First-principles data

HSE06 run on N dangling bond bonded to two Al and one Ga, close to the interface of Si₃N₄ on polar Al₀.₂₅Ga₀.₇₅N faces, 0.8 Å into the Al0.25Ga0.75N from interface 2, the N face, (000-1), of Al0.25Ga0.75N against Si3N4, total charge 0, reaction: N-H + H′2 → N-H′ + HH′ (remark: one path at one site in one model; an end point may not be fully relaxed; more than one step, with one saddle converged; not checked against measurements) finished: E_TS − [E(neutral passivated site) + E(H₂, gas)] = 1.34 eV